Crystal	Symmetry	Case	Theory	Remark	Result
IrCl(CO)3 adsorbed on Al/Ir-terminated IrAl(110) precovered with 2.0 CH3CH(CH2)CH3 per nm²	-	1.02 nm² cell	rev-vdW-DF2	a bond is so stretched that an adsorbate may be little more than its pieces; an adsorbed state may be short-lived; it may split as it lands	net Bader charge on the adsorbate -1.45 e; work function change on adsorption 0.62 eV; highest harmonic wavenumber of the adsorbate 1989 cm-1
the gas-phase dissociative electron attachment e⁻ + Ga(OH)(Me-amd)2 → Ga(Me-amd)2 + OH⁻	-	Me-amd: N,N'-dimethylacetamidinato	r2SCAN-D4//ωB97X-D3(BJ)	not checked against measurements	thermochemical threshold energy at 0 K 2.81 eV
wurtzite-structured Al0.67Sc0.33N(0001) thin film with ruthenium (0001) top and bottom electrodes shorted together	-	8 cation planes thick, ordered alloy with zigzag chains of the rarer cation, hcp Ru strained to fit the film, abrupt single-domain model, with 1 N added for each outermost cation at its top interface, polarized toward the top interface, at the interface that the polarization points toward	r2SCAN+rVV10	not checked against measurements	areal density of contacts from the film's N to the electrode's Ru 32.6 per nm²; shortest length of contacts from the film's N to the electrode's Ru 1.93 Å; mean length of contacts from the film's N to the electrode's Ru 2.01 Å; areal density of contacts from the film's Sc to the electrode's Ru 6.0 per nm²; shortest length of contacts from the film's Sc to the electrode's Ru 3.35 Å; mean length of contacts from the film's Sc to the electrode's Ru 3.51 Å
Zr at the Rh(111)‖3C-SiC(111) coincidence interface, SiC being Si-terminated	-	one solute atom per 0.75 nm², matched at 4:3 surface cells, rotated by 30°, SiC strained by 0.7% and 0.7%	DFT (r2SCAN)	this method missed its lab check; an idealized interface, with no sites tried inside the SiC; the conductor would break within itself first	Rice-Wang change in the work of separation per solute atom (negative if embrittling) (solute on the Rh fracture surface) -0.11 eV; change in the work of separation per area (solute on the Rh fracture surface) -0.02 J/m²
amorphous oxide of Ga and Zn in the atomic ratio 5:1	-	O atom (neighbours Ga at 1.80 Å (which has 3 O), Ga at 1.91 Å (5 O), Ga at 1.95 Å (5 O); 3.27 Å from the defect) at an O vacancy holding one H (charge 0; as H on metal; the missing O was bonded to 2 Ga and 1 Zn; nearest metals Ga at 1.6 Å, Ga at 1.9 Å, Zn at 2.3 Å, Ga at 3.0 Å and Ga at 3.3 Å)	HSE06 on r2SCAN geometries	a learned potential made the glass; this form is never the stable one in HSE06	net s spin on the atom (in its PAW sphere) 0.005 electrons; net p spin on the atom (in its PAW sphere) 0.047 electrons
beta-Si3N4 (0001) surface bearing 6.0 NH2 and 6.0 NH per nm²	-	etch step (*N)2(*NH)Si(NH2) + HF(g) + NH3(g) → (*N)(*NH)SiF(NH2) + *NH + NH3(g) (HF breaking the Si-N back bond (to *N), with NH3 as the proton's relay), 1.50 nm² cell	ωB97M-V//r2SCAN+rVV10 with a CCSD(T) cluster correction	not checked against measurements	reaction energy (from the separated reactants to the separated products) 0.69 eV; reaction energy (from the separated reactants to the adsorbed products, before desorption) 0.39 eV
a single Au adatom on Mo(100)	-	-	transition-state theory on r2SCAN+rVV10 with PBEsol's prefactor	this method missed its lab check on barriers; probably depends on the cell's size; the slab's magnetism may be an artefact; the prefactor is assumed, and may be tenfold off	rate per path of exchange with a surface atom (25 °C) 3.7e-09 s⁻¹; rate per path of exchange with a surface atom (100 °C) 5e-05 s⁻¹; rate per path of exchange with a surface atom (250 °C) 2.6 s⁻¹; rate per path of exchange with a surface atom (400 °C) 1000 s⁻¹
gas-phase ligand exchange Mo(CH2CHCH2)Cp(CO)2 + SiH3N(CH3)2 → Mo(N(CH3)2)Cp(CO)2 + SiH3CH2CHCH2	-	-	transition-state theory with Eckart tunneling on ωB97M-V//ωB97X-D3(BJ)	not checked against measurements; a lower saddle may exist	log10 of the reaction probability per collision (100 °C, high-pressure limit) -34.2; log10 of the reaction probability per collision (200 °C, high-pressure limit) -28.6; log10 of the reaction probability per collision (300 °C, high-pressure limit) -24.9; log10 of the reaction probability per collision (400 °C, high-pressure limit) -22.3
quartz (silicon(IV) oxide)	P3221	boron in an interstitial position (B_i), net spin 0 μB at charge +3 and 1 μB at charge +2	DD-r2SCAN	one charge is never the lowest (negative U); an unsure charge correction; one vibration describes it poorly; such values missed their lab check	Huang Rhys factor (charge +3, from the geometry of charge +2) 56; effective phonon energy (charge +3, along the +3/+2 configuration coordinate) 66 meV; effective phonon energy (charge +2, along the +3/+2 configuration coordinate) 48 meV; emission width at 0 K (hole capture at charge +2) 0.70 eV
the reaction Cu(CH3N(CH3)CH2C(CH3)O)* → Cu* + CH3N(CH3)CH2C(CH3)O* on Al/Cu-terminated θ-CuAl2(101)	-	-	RPBE//rev-vdW-DF2	this method puts whole depositions too far uphill	reaction energy (each species adsorbed separately) -0.25 eV
isolated Ta_ad on Ni(111) (biaxial tension, ε = 1.5%)	-	-	transition-state theory on RPBE	not checked against measurements; only a scale, as the barrier is under 3 kT	rate per path of hopping in the easiest direction (250 °C) 1.6e+11 s⁻¹; rate per path of hopping in the easiest direction (400 °C) 3e+11 s⁻¹
bixbyite diindium trioxide	Ia-3	arsenic substitutional on oxygen (As_O), net spin 1 μB at charge +4 and 0 μB at charge +3	DD-r2SCAN	it has rearranged away from the named sites; one charge is never the lowest (negative U); such values missed their lab check	emission width at 0 K (electron capture at charge +4) 0.38 eV
the reaction (CH3)2NNH2* → CH3N(CH2)NH2* + H* on Rh(111) precovered with 3.0 PF3 per nm²	-	1.01 nm² cell	RPBE//rev-vdW-DF2	the barrier may be too high, as the path starts above the reactants' lowest state; the layer rearranges into a higher form than its reference, and a lower one may exist	activation barrier from the adsorbed reactant 1.41 eV; energy of the transition state less that on the clean surface, both relative to the gas 0.50 eV
ferroelectric o-phase (Pca21) Hf0.5Zr0.5O2 (001) layer between two grounded Mo (110) contacts	-	8 cation planes thick, ordered alloy, bcc Mo strained to fit the film, abrupt single-domain model, polarization counted from cubic fluorite, with 1/2 O removed and 1/2 F added for each outermost cation at its top interface, at the bottom electrode	PBEsol on r2SCAN+rVV10 geometries	the same calculation in r2SCAN+rVV10 missed its lab check; includes any change in the interface's bonding	change in the electron barrier on polarization switching (pointing away from the electrode minus toward it) 0.04 eV
theta-aluminum(III) oxide	C2/m	magnesium substitutional on aluminum neighboring a hafnium substitutional on aluminum (Mg_Al–Hf_Al), charge -1, spin 1/2, on the Al site with 6 O at a mean 1.93 Å and the Al site with 6 O at a mean 1.93 Å, about C1 symmetry, nucleus: O with 2 Al at 1.75 to 1.82 Å and 1 Hf at 2.05 Å, 2.05 Å from the atom with the most spin	r2SCAN on HSE06 geometries	-	quadrupole coupling eQVzz/h of ¹⁷O -1.14 MHz; net spin on the atom (in its Voronoi cell) 0.080 electrons
TiCpCl3 adsorbed on Al-terminated γ-TiAl(110) precovered with 3.7 CH3CH(CH2)CH3 per nm²	-	1.37 nm² cell	rev-vdW-DF2	this method missed its lab check on clean surfaces; the surface itself rearranges; may include a further rebuilding of the surface; it binds differently on the clean surface	change in adsorption energy from the clean surface (positive if weaker) 0.41 eV
otherwise H-saturated Ge(110)	-	reaction F* + H* → HF(g) (recombinative desorption) at two top atoms that face each other across a trough (Ge-F and Sn-H), 1.36 nm² cell	RPBE//r2SCAN+rVV10	not checked against measurements	reaction energy (to the separated products) 1.10 eV; reaction energy (to the adsorbed products, before desorption) 0.94 eV; desorption energy of the gaseous product 0.16 eV
the reaction cyclo[C(CH2)CCCHCH]* → cyclo[C(CH)CCCHCH]* + H* on Al-terminated D023-ZrAl3(110)	-	-	harmonic transition-state theory on RPBE//rev-vdW-DF2	-	log10 of the forward rate constant in s⁻¹ (200 °C) -2.0; log10 of the forward rate constant in s⁻¹ (300 °C) 0.7; log10 of the forward rate constant in s⁻¹ (400 °C) 2.5; log10 of the backward rate constant in s⁻¹ (300 °C, per site at unit coverages) 2.5
Ti substituting for Mo at the coincidence interface of tetragonal MoSi2(110) with Ti-terminated TiN(111)	-	substituting on the most compressed Mo site, one solute atom per 0.71 nm², matched at 4:9 surface cells, rotated by 0.1°, TiN strained by 0.9% and 0.6%	DFT (r2SCAN)	not checked against measurements; an idealized interface, with no sites tried inside the TiN; may not be fully relaxed	segregation energy from a substitutional site in bulk MoSi2 (negative if bound) -0.08 eV
InF3(01-12) surface	-	ligand transfer F* + SiCl4 → Cl* + SiFCl3, which hands Cl to a top In atom (originally bonded to 6 F), 1.17 nm² cell	r2SCAN+rVV10	this method missed its lab check on barriers; a more strongly bound state lies off this path	overall barrier (largest rise from any state to a later one, desorption included) 0.34 eV
F/Si(100)-(2×1) (1 ML, one F per dimer atom)	-	N atom (in C2H6N; bonded to 2 C, and to Si of the surface) of reacted Ta(NMe2)5 (split into C8H24FN4Ta (with F from the slab, with no bond to the surface) and C2H6N (on Si)), coverage 0.85 per nm²	r2SCAN ΔSCF on r2SCAN+rVV10 geometries	not checked against measurements; other products may be lower	core-level N 1s binding-energy shift (relative to N bonded to 2 C and Ta in gaseous Ta(NMe2)5, a mean over 5 such atoms) 1.14 eV; initial-state part of the N 1s shift (relative to N bonded to 2 C and Ta in gaseous Ta(NMe2)5, a mean over 5 such atoms) 2.31 eV; final-state (screening) part of the N 1s shift (relative to N bonded to 2 C and Ta in gaseous Ta(NMe2)5, a mean over 5 such atoms) -1.17 eV
amorphous phase of GeO2	-	one Ar atom, at one cell's bottleneck, in a ring of 8 Ge and 8 O atoms, centred 2.09 Å from the nearest atom of the undisturbed glass, closest contact Ar to O 2.60 Å, at the transition state	r2SCAN+rVV10	a learned potential made the glass	harmonic wavenumber of the guest with the glass held still (highest mode) 210 cm-1; harmonic wavenumber of the guest with the glass held still (2nd highest mode) 160 cm-1
amorphous oxide of In and Zn in the atomic ratio 1:3	-	O atom (neighbours Zn at 1.95 Å (which has 4 O), Zn at 2.05 Å (5 O), In at 2.14 Å (4 O), In at 2.27 Å (6 O); 1.93 Å from the defect) at an O vacancy (charge +2; the missing O was bonded to 1 In and 3 Zn; nearest metals Zn at 2.3 Å, In at 2.3 Å, Zn at 2.6 Å, Zn at 2.7 Å and Zn at 2.7 Å)	LAK on r2SCAN geometries	such values missed their lab check; a learned potential made the glass	quadrupole coupling C_Q of ¹⁷O -2.75 MHz; field-gradient asymmetry η 0.30
pristine (10-10) face of GaN	-	ordered monolayer of the phosphonic acid C10H6F17O3P (R-PO(OH)2 → RPO3H* + H*, R = 1H,1H,2H,2H-perfluorodecyl, H* on a surface anion), 2.43 molecules per nm², 2 per cell	rev-vdW-DF2	not checked against measurements; protons moved, so the layer isn't quite the equation's product	reaction energy per molecule (from the uncoated surface and the gas, negative if favourable) -5.69 eV; reaction energy per area (from the uncoated surface and the gas, negative if favourable) -13.9 eV/nm²
(001)-oriented polar orthorhombic Hf0.5Zr0.5O2 (space group Pca2_1) between short-circuited titanium-terminated TiN(111) electrodes	-	8 cation planes thick, ordered alloy, rock-salt TiN strained to fit the film, abrupt single-domain model, polarization counted from cubic fluorite, with Al in place of the metal of the electrode's first plane at its top interface, at the bottom electrode	r2SCAN+rVV10	this method missed its lab check; includes any change in the interface's bonding	effective screening length 0.056 Å
monoclinic zirconium(IV) oxide	P21/c	niobium substitutional on zirconium neighboring a fluorine substitutional on oxygen (Nb_Zr–F_O), charge 0, spin 1, on the O site with 3 Zr at a mean 2.09 Å, about C1 symmetry, nucleus: Nb with 6 O at 2.09 to 2.28 Å and 1 F at 2.22 Å, part of the defect and with the most spin	r2SCAN on HSE06 geometries	-	net spin on the atom (in its Voronoi cell) 1.437 electrons
amorphous Ga-Zn oxide (Ga:Zn = 2:1)	-	Ga atom (bonded to 5 O; 3.66 Å from the defect) at an O vacancy holding one H (charge -1; as H on metal; the missing O was bonded to 2 Ga and 1 Zn; nearest metals Zn at 1.8 Å, Ga at 1.8 Å, Ga at 2.4 Å, Ga at 3.0 Å and Ga at 3.2 Å)	DFT (r2SCAN)	such values missed their lab check; a learned potential made the glass; it may ionize in a larger cell; metals trap two of the electrons	quadrupole coupling C_Q of ⁷¹Ga 30.3 MHz; field-gradient asymmetry η 0.57
PH3(ads) on RuAl(110) with Al/Ru termination	-	-	optB88-vdW//rev-vdW-DF2	the same calculation in rev-vdW-DF2 missed its lab check on binding energies; some starts fell apart, so it may be short-lived	harmonic free energy of adsorption at 10 Pa (200 °C) -0.53 eV; harmonic free energy of adsorption at 10 Pa (300 °C) -0.31 eV; harmonic free energy of adsorption at 10 Pa (400 °C) -0.09 eV
Ta4N3	I4/mmm	Sn_i migration, vacancy-ordered rock-salt structure	DFT (r2SCAN)	-	Bader charge of Sn (in the lowest state) -0.70 e; magnetic moment of Sn (in the lowest state) 0 μB; relaxation volume (in the lowest state) 22.6 Å³; shortest Sn-Ta distance (in the lowest state) 2.49 Å; shortest Sn-N distance (in the lowest state) 3.01 Å
C on O's site with added H near the interface of amorphous Al2O3 on amorphous In3GaZn2O8	-	0.3 Å into the amorphous Al2O3 from interface 1	DFT (r2SCAN)	one site in one model; not checked against measurements	binding energy (positive if bound) relative to a free H atom (charge -1 before and after) 3.79 eV
cubic La2O3	Ia-3	interstitial Ag	DD-RSH-CAM	a further charge may be stable; a lower state may be missing; the carriers may be the host's own; this method missed its lab check	highest stable charge 3 e; lowest stable charge -1 e
MoF6 on pristine TiN(111) with an outermost Ti layer	-	coverage 1.08 per nm², intact	rev-vdW-DF2	at best metastable, as a reacted form is lower in r2SCAN+rVV10	shortest bond from adsorbate F to surface Ti 1.95 Å